1. F at the Σ3 (111)[11̄0] symmetric tilt grain boundary in bcc W, interstitial segregant, 2.87 atoms/nm² of boundary: PBEsol with spin–orbit coupling + Landauer transport (remark: the same calculation in r2SCAN missed its lab check on pure metals' clean boundaries; the solute changed the boundary's structure; the functionals differ widely on the added resistance; may not be converged) excess specific resistance relative to the clean boundary 0.030 fΩ m², area-normalized resistance 1.48 fΩ m², 1 − T̄ (T̄ = mean electron transmission probability) 53.9 %, specific Landauer conductance (per unit area) 0.3651 ×10¹⁵ S/m²
2. Cl at the (21-31) twin boundary in hcp Ru, substituting for Ru, 1.07 solute atoms per nm²: PBEsol + Landauer transport (remark: the same calculation in r2SCAN missed its lab check on pure metals' clean boundaries; may not be converged) excess specific resistance relative to the clean boundary 0.050 fΩ m², area-normalized resistance 0.817 fΩ m², 1 − T̄ (T̄ = mean electron transmission probability) 55.2 %, specific Landauer conductance (per unit area) 0.6763 ×10¹⁵ S/m²